Calculated properties

| Formula | Space group | Functional | Result |
|---|---|---|---|
| Cs2WSCl5 | I4mm | DFT-HSE06 | computed band gap 2.0 eV |
| A-site-ordered perovskite YCu3Co4O12 | - | r2SCAN+U | volume 9 Å³ per atom |